Simulation summary

the splitting of N2H4* into 2 NH2* on the iridium (111) facet bearing an acetylacetonate (acac) adlayer of 3.1 ligands per nm² (1.61 nm² cell, acac: acetylacetonate) was studied in RPBE//rev-vdW-DF2 (remark: the layer rearranges into a higher form than its reference, and a lower one may exist; the layer has a lower arrangement that the search missed; the search may have missed a lower arrangement of the layer), where its intrinsic activation energy of the surface step, from the adsorbed reactant equals 0.81 eV.
the reaction SiF2N(CH3)2* → SiFN(CH3)2* + F* on Co/Si-terminated CoSi2(110) was studied in optB88-vdW//rev-vdW-DF2 (remark: the same calculation in rev-vdW-DF2 missed its lab check), where its intrinsic activation energy of the surface step, from the adsorbed reactant equals 0.65 eV.
Within rev-vdW-DF2, the reaction MoO2I2* → MoOI2* + O* on Mo(110) precovered with 10.7 O per nm² (1.12 nm² cell) (remark: this method missed its lab check on clean surfaces' barriers; the layer rearranges into a higher form than its reference, and a lower one may exist; it may split as it lands; the layer has a lower arrangement that the search missed; the barrier may be far too high, as the path may not begin at the reactant's lowest pose) is found to have an intrinsic activation energy of the surface step, from the adsorbed reactant of 0.63 eV.
the decomposition of adsorbed Ru(acac)3 to adsorbed Ru(acac)2 and adsorbed acetylacetonate on the ruthenium (0001) surface precovered with 12.6 silicon atoms per square nanometer (1.59 nm² cell, acac: acetylacetonate) was studied in rev-vdW-DF2 (remark: this method missed its lab check on clean surfaces' barriers; the surface itself rearranges; an adsorbed state may be short-lived; the layer has a lower arrangement that the search missed; the search may have missed a lower arrangement of the layer; the path may rise further; only an estimate, as no saddle converged), where its intrinsic activation energy of the surface step, from the adsorbed reactant equals 0.60 eV.
Within rev-vdW-DF2, the reaction Rh(acac)(cod)* → Rh(acac)* + cod* on Rh(111) precovered with 5.7 CO per nm² (1.57 nm² cell, acac: acetylacetonate, cod: 1,5-cyclooctadiene) (remark: this method missed its lab check on clean surfaces' barriers; only an estimate, as no saddle converged) is found to have an intrinsic activation energy of the surface step, from the adsorbed reactant of 2.46 eV and an apparent activation barrier, referenced to the gas-phase reactant of -0.40 eV.
Within RPBE//rev-vdW-DF2, the surface reaction MoO2Br_ads → MoOBr_ads + O_ads on tetragonal MoSi2(110) terminated by both Mo and Si atoms (remark: only an estimate, as no saddle converged) is found to have an intrinsic activation energy of the surface step, from the adsorbed reactant of 0.43 eV.
cyclo[CCCCHCHCH]* + * → cyclo[CCCCCHCH]* + H* on Ti5Si3(0001) (Si/Ti-terminated) was studied in RPBE//rev-vdW-DF2 (remark: the program warned about an electronic state), where its intrinsic activation energy of the surface step, from the adsorbed reactant equals 2.42 eV.
Within rev-vdW-DF2, the reaction Al(N(CH3)2)3* → Al(N(CH3)2)2* + N(CH3)2* on Al-terminated θ-CuAl2(001) precovered with 8.2 Cl per nm² (1.83 nm² cell) (remark: this method missed its lab check on clean surfaces' barriers; the surface itself rearranges; the layer rearranges into a higher form than its reference, and a lower one may exist; getting through the layer probably has a higher barrier; only an estimate, as no saddle converged) is found to have an intrinsic activation energy of the surface step, from the adsorbed reactant of 1.22 eV and an apparent activation barrier, referenced to the gas-phase reactant of 0.50 eV.
the cleavage of Cu(C2H5)* into Cu(C2H4)* and H* on Al/Cu-terminated η2-CuAl(001) (setting with b shortest and a longest) was studied in rev-vdW-DF2 (remark: this method missed its lab check; the barrier may be too low, as DFT didn't follow the whole path), where its intrinsic activation energy of the surface step, from the adsorbed reactant equals 0.97 eV.
Within r2SCAN+rVV10//rev-vdW-DF2, SiHI2* → SiI2* + H* on O-precovered, Si-terminated Mo3Si(110) (5.9 O/nm²) (A = 1.35 nm²) (remark: the same calculation in rev-vdW-DF2 missed its lab check on clean surfaces' barriers; the layer rearranges into a higher form than its reference, and a lower one may exist) is found to have an intrinsic activation energy of the surface step, from the adsorbed reactant of 0.95 eV.
Within rev-vdW-DF2, HCO_ads → CO_ads + H_ads on aluminum-terminated NiAl(100) (remark: this method missed its lab check) is found to have an intrinsic activation energy of the surface step, from the adsorbed reactant of 1.84 eV.
Within optB88-vdW//rev-vdW-DF2, HfH(NH2)(ads) → Hf(NH2)(ads) + H(ads) on HfN(100) with mixed Hf/N termination (remark: the same calculation in rev-vdW-DF2 missed its lab check) is found to have an intrinsic activation energy of the surface step, from the adsorbed reactant of 1.27 eV.
the reaction Ni(tmeda)Cl2* → Ni(CH3N(CH2)CH2CH2N(CH3)CH3)Cl2* + H* on Ni/Si-terminated NiSi(111) precovered with 2.6 N(CH3)2 per nm² (1.54 nm² cell, tmeda: tetramethylethylenediamine) was studied in RPBE//rev-vdW-DF2 (remark: an adsorbed state may be short-lived; the barrier may be too low, as DFT didn't follow the whole path; may be bound too weakly, as this method favours another spin; the reactant is unbound in this method, so this means little), where its intrinsic activation energy of the surface step, from the adsorbed reactant equals 2.05 eV.
Within RPBE//rev-vdW-DF2, the decomposition of adsorbed Si2H6 to adsorbed SiH3SiH2 and adsorbed H on silicon-terminated NbSi2(10-12) with 13.7 preadsorbed silicon atoms per square nanometer (A = 1.53 nm²) (remark: the layer has a lower arrangement that the search missed; the reactant is unbound in this method, so this means little) is found to have an intrinsic activation energy of the surface step, from the adsorbed reactant of 0.75 eV.
the reaction N2* → 2 N* on Al-terminated Ni2Al3(10-11) was studied in optB88-vdW//rev-vdW-DF2 (remark: the same calculation in rev-vdW-DF2 missed its lab check), where its intrinsic activation energy of the surface step, from the adsorbed reactant equals 1.05 eV and its apparent activation barrier, referenced to the gas-phase reactant equals -0.30 eV.
the surface reaction SiH2Cl2* → SiH2Cl* + Cl* on silicon-terminated tetragonal WSi2(112) precovered with 4.8 CH3/nm² (A = 1.24 nm²) was studied in r2SCAN+rVV10//rev-vdW-DF2 (remark: the same calculation in rev-vdW-DF2 missed its lab check on clean surfaces' barriers; the barrier may be too high, as the path starts above the reactants' lowest state; the layer rearranges into a higher form than its reference, and a lower one may exist), where its intrinsic activation energy of the surface step, from the adsorbed reactant equals 1.81 eV, its apparent activation barrier, referenced to the gas-phase reactant equals 1.52 eV and its TS energy shift, covered minus clean surface, gas-referenced equals 1.33 eV.
Within RPBE//rev-vdW-DF2, the reaction Ti(CH3)2Cp2* → Ti(CH3)2(Cp)* + (Cp)* on N/Ti-terminated TiN(100) (remark: DFT didn't follow the whole path; the reactant is unbound in this method, so this means little) is found to have an intrinsic activation energy of the surface step, from the adsorbed reactant of 1.54 eV.
the reaction Ta(CH3)3Cl2* → Ta(CH2)(CH3)2Cl2* + H* on Si-terminated TaSi2(10-12) precovered with 11.8 Si per nm² (1.53 nm² cell) was studied in RPBE//rev-vdW-DF2 (remark: the surface itself rearranges; only an estimate, as no saddle converged; the reactant is unbound in this method, so this means little), where its intrinsic activation energy of the surface step, from the adsorbed reactant equals 1.69 eV.
the reaction Al(C2H5)* → Al* + C2H5* on Al-terminated D023-ZrAl3(110) was studied in RPBE//rev-vdW-DF2, where its intrinsic activation energy of the surface step, from the adsorbed reactant equals 0.90 eV.
the dissociation step Mo(NH2)(PF3)(ad) → Mo(NH2)(ad) + PF3(ad) on β-Mo2N(001) with mixed Mo/N termination was studied in RPBE//rev-vdW-DF2 (remark: further bonds break past the saddle), where its intrinsic activation energy of the surface step, from the adsorbed reactant equals 0.57 eV.
Within r2SCAN+rVV10//rev-vdW-DF2, the reaction Ti(C2H5)CpCl2* → TiCpCl2* + C2H5* on Al-terminated γ-TiAl(110) (remark: the same calculation in rev-vdW-DF2 missed its lab check; the energy of spin polarization is rev-vdW-DF2's; the program warned about an electronic state; the slab's lower magnetic state isn't used) is found to have an intrinsic activation energy of the surface step, from the adsorbed reactant of 0.81 eV.
I loss from adsorbed cyclo[C(CH3)(SiI2)CHCHCHCH] to give adsorbed cyclo[C(CH3)(SiI)CHCHCHCH] and adsorbed I on Sc/Si-terminated ScSi(010) (axes ordered c < a < b) was studied in optB88-vdW//rev-vdW-DF2 (remark: the same calculation in rev-vdW-DF2 missed its lab check; a pose with a barely broken bond is lower; further bonds break past the saddle), where its intrinsic activation energy of the surface step, from the adsorbed reactant equals 0.15 eV.
Within optB88-vdW//rev-vdW-DF2, the ring-opening step cyclo[CCCHCH2CHCCHCH]* -> CCHCH2CHCCHCHC* on the Pt(111) surface (remark: the same calculation in rev-vdW-DF2 missed its lab check) is found to have an intrinsic activation energy of the surface step, from the adsorbed reactant of 0.99 eV.
Within r2SCAN+rVV10//rev-vdW-DF2, the reaction MoOBr* → MoO* + Br* on Si-terminated Mo5Si3(110) (remark: the same calculation in rev-vdW-DF2 missed its lab check; the barrier may be too low, as DFT didn't follow the whole path) is found to have an intrinsic activation energy of the surface step, from the adsorbed reactant of 1.36 eV.